Calculated properties

We ran r2SCAN on the (110) face of MnFe2Ga (#225) (4.0 Å thick film) (remark: not the ground state) and found that its electronic density of states near the Fermi level (within about 0.2 eV) is 0.740 states/eV per atom, its degree of spin polarisation around EF is 4.42 % and its largest single-site spin moment (m_max) is 2.899 Bohr magnetons.

When a neutral Si-on-Ge antisite defect (Si_Ge) (site 1 of 7) in SnGe7Si4 (#6) (24-atom supercell, elemental reference states) is calculated with r2SCAN, the defect formation energy is 0.1 eV.

When Ti substituting for Si in beta-MoSi2 (P6222) (1 in 18) is calculated with PET-OMAD-S (machine-learned potential), the substitutional energy is 0.4 eV.

We ran PBEsol on a neutral Sb-on-Hf antisite defect (Sb_Hf) (3-fold site) in Hf3C2Sb (#194) (48 atoms per supercell) and found that its electronic density of states near the Fermi level (within about 0.4 eV) is 0.334 states/eV per atom.

When a neutral Rh vacancy in Hf4RhAu (P4/mmm) (24-atom cell, from the pure elements) is calculated with rev-vdW-DF2 (remark: doubtful: it includes the strain energy of another functional's geometry), the defect formation energy is 2.5 eV.

When ordered ZnP0.5Sb0.25As1.25 (#8) is calculated with r2SCAN, the formation energy per atom is -0.1 eV/atom.

When PbPoMnO6 (#149) is calculated with mBJ, the largest single-site spin moment (m_max) is 2.523 Bohr magnetons.

When Rb substituting for Ba (Rb_Ba) in monoclinic Ba2BiTaO6 (1 out of 8) is calculated with PBEsol, the substitutional energy is 3.3 eV.

We ran r2SCAN+SOC on a neutral Sn-on-Pd antisite defect (Sn_Pd) in PdCuSn2 (#164) (36-atom supercell, elemental reference states) (remark: doubtful: it includes the strain energy of another functional's geometry) and found that its defect formation energy is 2.0 eV.

We ran AM05 on Cd2HgO3 (#8) and found that its computed energy separation between the highest filled and lowest empty states is 0.000 eV.

We ran r2SCAN on a neutral Cu-on-Mg antisite defect (Cu_Mg) in Mg3Y3IrAgCu (#143) (27 atoms per supercell) and found that its electronic density of states near the Fermi level (within about 0.4 eV) is 0.706 states/eV per atom.

When a neutral missing Mg atom (v_Mg) in MgPd2As (#62) (32 atoms per supercell) is calculated with HSE12, the electronic density of states near the Fermi level (within about 0.4 eV) is 0.264 states/eV per atom.

When BaCoGa2 (#11) is calculated with PBEsol, the cell volume per atom is 21 Å3/atom.

We ran vdW-DF2 on a sheet of MgMn2Cl6 (C2/m) (1 layer) (remark: not the ground state) and found that its computed band gap is 1.7 eV.

We ran PBEsol on Zn substituting for Al (Zn_Al) (site 2 of 2) in TaCo4Al3 (#139) (1 out of 12) (remark: doubtful) and found that its substitutional energy is 1.0 eV.

We ran r2SCAN+SOC on a neutral Ag-on-Nb antisite defect (Ag_Nb) in a sheet of TaNbAgS4 (28 atoms per supercell) and found that its electronic density of states near the Fermi level (within about 0.4 eV) is 0.391 states/eV per atom.